DFT results

When PtCrO2 [C2/m] is calculated with DFT-PBEsol, the Pt-site bond length averaged over the 2 nearest neighbours is 2.004 angstrom.